First-principles data

Task: estimate the hybrid DFT (HSE06) result for hydrogen interstitial near the heterointerface of an amorphous HfO₂ film on amorphous In₂O₃ (0.9 Å from interface 1 in a-In₂O₃, bonded to 1 O for q = +1 and to 2 In for q = -1) (remark: one site in one model; its depth differs with its charge).
Answer: total spin magnetization in charge state -1 0.00 μ_B, distance from the H atom to its nearest bonded neighbor, In, in the -1 charge state 1.944 Å and IAO atomic charge of H for the defect in charge state -1 -0.20 e

Task: estimate the DFT (r2SCAN) result for a Ga atom (bonded to 5 O at 1.89 to 1.99 Å) in amorphous In-Ga oxide (In:Ga = 1:2) (defect-free, quenched sample 6) (remark: such values missed their lab check; a learned potential made the glass; the sign means little, as η is near 1).
Answer: gallium-71 quadrupolar coupling C_Q -11.3 MHz and EFG asymmetry parameter η 1

Task: estimate the r2SCAN+rVV10 result for the reaction Ge2H6(g) → Ge2H5* + H* (dissociative adsorption; Ge2H5 goes to the Ge adatom and H to the Ge rest atom) at an adatom and the nearest rest atom (bare Ge and bare Ge) on clean Ge(111)-2×2 with adatoms (1.66 nm² cell).
Answer: ΔZPE‡ (transition state minus adsorbed state) -0.11 eV, zero-point energy correction to the transition-state energy relative to the separated reactants -0.11 eV, zero-point vibrational energy (ZPVE) correction to the adsorption energy of the reactant before it reacts 0.01 eV and zero-point vibrational contribution to the energy of reaction, with the separated reactants as the zero of energy and the product as the final state 0.02 eV

Task: estimate the r2SCAN+rVV10 result for the etch step F2(g) → F (on the site's own Si and its neighbour Si) + F (on the site's own Si), with the surface's Si-Si (the named bond) parted (the first reaction of F2 near the Si-Si chain bond of (*Si)(*SiF)SiF2; once the site has reacted with 1 F2) on F-terminated Si(110) (one F per surface Si atom) (A_cell = 1.25 nm²) (remark: its k-points omit Γ, so the gap may be too wide).
Answer: highest occupied level of the slab relative to the vacuum level before reaction -7.08 eV and LUMO level of the slab before the etch step (E_vac = 0) -5.07 eV

Task: estimate the r2SCAN molecular dynamics result for one impact of a neutral 25 eV He atom on NH₂/NH-terminated amorphous Si₃N₄ after structural rearrangement (perpendicular impact on a slab at 0 K, lateral offsets of 1.12 Å from N lying 4.2 Å below the uppermost host atom and 0.41 Å from Si lying 5.2 Å below it, depth negative above that atom) (remark: the pseudopotentials make the closest collision's repulsion too low; one trajectory, not a mean; a learned potential made the glass).
Answer: kinetic energy carried by the projectile 54.3 fs into the trajectory 13.63 eV

Task: estimate the rev-vdW-DF2 result for the band of the Si-O stretch of OH bonded to Si (3 modes per cell) at the reacting site before the step O-H* + Si(nPr)(OMe)3 → O-Si(nPr)(OMe)2* + MeOH on a-SiO₂ with 4.1 surface OH sites per nm² (1.5 nm² per periodic cell) (remark: such values missed their lab check in r2SCAN+rVV10; one small patch, and a learned potential made the glass; less sure, as it couples to atoms that were held).
Answer: intensity-weighted band center in the harmonic approximation 922 cm-1

Q: What does LAK on r2SCAN geometries give for an O atom (bonded to 2 In and 1 Zn; to 2 In and 2 Zn without the defect; 2.32 Å from the defect) at an O vacancy with one H 4.0 Å away (charge -1; as H on metal; the missing O was bonded to 2 In and 1 Ga; the metals nearest to the vacant site are Zn at 1.7 Å, In at 2.0 Å, In at 2.5 Å, Zn at 3.0 Å and Ga at 3.5 Å) in a-InGaZnO₄ (cooling rate 270 K/ps) (remark: such values missed their lab check; a learned potential made the glass; it may ionize in a larger cell; metals trap two of the electrons, and in HSE06 such forms are almost never as stable as charge +1)?
A: The ¹⁷O NMR quadrupolar coupling parameter C_Q is 5.88 MHz.

Task: estimate the DFT (r2SCAN) result for Zn on the Si site in 4H-CSi [P6₃mc] (h configuration on the Si sublattice, M(q = -1) = 1 μ_B, M(q = -2) = 0 μ_B) (remark: such values missed their lab check).
Answer: photoluminescence linewidth at 0 K for recombination of a conduction-band electron with the defect in charge state -1 0.37 eV and FWHM at 0 K of the luminescence from hole capture by a centre of charge -2 0.27 eV

Q: What does RPBE//rev-vdW-DF2 give for the reaction Ru(EtCp)2* + O* → Ru(EtCp)* + cyclo[C(CH2CH3)(O)CHCHCHCH]* on Ru(10-15) precovered with 5.9 O per nm² (slab cell with a surface area of 1.69 nm²) (remark: the layer rearranges into a higher form than its reference, and a lower one may exist; an adsorbate's ring lies on the surface, and has nearly left its metal; an adsorbed state may be short-lived; the search may have missed a lower arrangement of the layer; only an estimate, as no saddle converged)?
A: The activation energy E_a (reference: reactants adsorbed separately) is 1.83 eV.

Task: estimate the DD-r2SCAN + one-dimensional multiphonon theory with HSE06 coupling result for La on the Hf site neighboring C on the O site in baddeleyite-type HfO₂ (O site, CN = 4 (Hf), d_avg = 2.20 Å, M = 1 μB (q = -2), 0 μB (q = -3), metastable at q = -3) (remark: the pair isn't bound at some charges; such values missed their lab check badly, and real capture can be far faster).
Answer: direct multiphonon electron capture cross-section at 300 K, charge state -2 2.6e-22 cm²

Task: estimate the harmonic transition-state theory on RPBE//rev-vdW-DF2 result for the loss of one Cl atom from adsorbed MoOCl₃ to the Mo(110) surface, leaving MoOCl₂* and Cl*, at a hydrogen precoverage of 10.7 atoms per nm² (slab cell with a surface area of 1.12 nm²) (remark: it may split as it lands; the barrier may be too low, as DFT didn't follow the whole path; may be too fast, as any rise to the separated fragments isn't counted).
Answer: log10 of the rate constant of the forward reaction in s⁻¹ at 200 °C 11.8, log10 of the rate constant of the forward reaction in s⁻¹ at 300 °C 12.0 and log10 of the rate constant of the forward reaction in s⁻¹ at 400 °C 12.1

Task: estimate the r2SCAN on HSE06 geometries result for a vacancy of O next to interstitial H in ZrSiO4 [I41/amd] (charge 0, spin 1/2, about Cs symmetry) (remark: this charge is never the stable one).
Answer: total spin-up minus spin-down population of the H atoms 0.14 electrons, total spin-up minus spin-down population of the O atoms 0.17 electrons, total spin-up minus spin-down population of the Si atoms 0.06 electrons and total spin-up minus spin-down population of the Zr atoms 0.63 electrons

Q: What does hybrid DFT (HSE06) give for O on the As site neighboring a Ga-on-As antisite in ZB AsGa (charge 0, spin 1/2, about C1 symmetry, nucleus: Ga with 1 Ga at 2.37 Å and 3 As at 2.46 to 2.48 Å, 2.37 Å from the atom with the most spin)?
A: The local spin population from Voronoi analysis is 0.002 electrons, the s-orbital spin population in the atom's PAW sphere is -0.004 electrons, the p-projected spin magnetization within the atom's PAW sphere is -0.005 electrons and the integrated d spin density inside the atomic PAW sphere is 0.005 electrons.

Task: estimate the RPBE at r2SCAN's lattice result for Si on La's site next to a vacancy of O in hexagonal La2O3 [P-3m1] (charge +1, at a 4-fold site of O, C1 but nearly Cs symmetry, local vibrational mode: the highest of 3) (remark: its lab check passed, but had no case like this).
Answer: wave number within the harmonic approximation 656 cm-1

Q: What does HSE06 on r2SCAN geometries give for a Zn atom (bonded to 4 O at 1.93 to 2.02 Å) in amorphous In-Ga-Zn oxide (In:Ga:Zn = 5:1:6) (defect-free, quenched sample 7) (remark: such values missed their lab check; a learned potential made the glass)?
A: The electric quadrupole interaction constant C_Q(⁶⁷Zn) is 26.0 MHz.

Q: What does ωB97X-D3(BJ) give for the gas-phase reaction PtH(CH₃)(COD) + SiH₄ → PtH₂(COD) + SiH₃CH₃ (cod: 1,5-cyclooctadiene)?
A: The relative entropy ΔS of the singlet TS in step 2 of 2 at 298 K and 1 bar (separated reactants as zero) is -167.9 J/(mol K) and the ZPE correction to the TS enthalpy relative to the isolated reactants (singlet surface, step 2 of 2) is 8.9 kJ/mol.

Task: estimate the B3LYP-D4/C-PCM with no outer waters result for [Hf(C₅H₇O₂)₂(H₂O)₄]²⁺ in aqueous solution (square antiprismatic, singlet, ligand bound by 4 carbonyl O; ligand, in any protonation state: acetylacetonate).
Answer: highest harmonic vibrational frequency 3817 cm-1

Q: What does r2SCAN+rVV10 give for initially bare (110)-oriented rutile SnO₂ after replacement of 3.1 × 10¹⁴ O atoms/cm² with 2 Br per atom removed (1.29 nm² slab cell) (remark: from a provisional projection; sensitive to the slab's thickness)?
A: The bond-averaged Br-Sn ICOHP for added Br atoms with Sn coordination number 1 is -5.01 eV and the mean ICOBI per Br–Sn bond, added Br with 1 Sn neighbours is 0.76.

Task: estimate the r2SCAN+rVV10//rev-vdW-DF2 result for AlI₃* → AlI₂* + I* on Al₃Ti(110), Al-terminated, 8.6 CH₃ nm⁻² precoverage (slab cell with a surface area of 1.4 nm²) (remark: the same calculation in rev-vdW-DF2 missed its lab check on clean surfaces' barriers; the layer has a lower arrangement that the search missed; the layer is metastable; only an estimate, as no saddle converged; it binds differently on the clean surface).
Answer: coverage-induced shift of the transition-state energy from its clean-surface value, both relative to the gas phase 4.53 eV

Task: estimate the PW6B95-D3(BJ)//ωB97X-D3(BJ) result for the gas-phase conversion of RuCl₃F to RuCl₂F₂ via protonolysis by HF with release of HCl (remark: the same calculation in ωB97M-V missed its lab check on activation energies; the saddle lies below the separated products; a ground state's spin is unsure).
Answer: activation enthalpy at 298 K (from separated reactants, quintet path) 34.7 kJ/mol

Task: estimate the r2SCAN with a full core hole result for an O atom (neighbours Ga at 1.90 Å (which has 4 O), Ga at 1.93 Å (5 O), Zn at 2.05 Å (6 O), Zn at 2.12 Å (4 O)) in amorphous oxide of Ga and Zn in the atomic ratio 2:1 (sample 1, generated by quenching, no defect introduced, smeared by 1 eV, energy axis anchored to the peak position measured for ZnO) (remark: not checked against measurements; a learned potential made the glass).
Answer: O K-edge XAS peak cross-section (1st of 5 peaks) 1.05 Mb, σ_peak (O K-edge, 2nd of 5 peaks) 1.06 Mb, absolute height of the 3rd of 5 oxygen K-edge absorption peaks 0.94 Mb, O K-edge absorption cross section at the 4th of 5 peaks 0.53 Mb and O K-edge absorption cross section at the 5th of 5 peaks 0.36 Mb

Q: What does ωB97X-D3(BJ) give for the gas-phase protolysis W(NH2)Cl4 + NH3 → W(NH2)2Cl3 + HCl?
A: The reacting W-Cl bond length in reactant 1 is 2.25 Å, the Mayer bond order of the reacting W-Cl bond in the first reactant is 1.15, the Hirshfeld charge of W in the first reactant is 0.55 e, the second reactant's reacting H–N bond length is 1.01 Å and the H-N Mayer BO (reacting bond, reactant 2) is 1.00.

Task: estimate the PBEsol with a finer k-mesh on r2SCAN+rVV10 geometries result for a shorted capacitor of polar (Pca21) Hf0.5Zr0.5O2 (001) between Ti-ended TiN(111) electrodes (8 cation planes thick, ordered alloy, rock-salt TiN strained to fit the film, single domain, polarization counted from cubic fluorite, with Ga in place of all the outermost cations and 1/2 O removed for each outermost cation at its top interface, at the top electrode) (remark: the same calculation in r2SCAN+rVV10 missed its lab check; an interface reacted; includes any change in the interface's bonding).
Answer: electron barrier change ΔΦ_n upon polarization switching (away from the electrode minus toward it) 0.55 eV

Task: estimate the DFT (r2SCAN) result for an O atom (bonded to 2 In and 2 Zn; 3.02 Å from the defect) at an O vacancy (charge +2; the missing O was bonded to 2 In and 2 Zn; nearest metals In at 2.4 Å, In at 2.7 Å, Zn at 2.7 Å, Zn at 2.7 Å and Zn at 2.7 Å) in amorphous oxide of In and Zn in the atomic ratio 1:1 (remark: such values missed their lab check; a learned potential made the glass).
Answer: ¹⁷O NMR quadrupolar coupling parameter C_Q -2.07 MHz and EFG asymmetry parameter η 0.68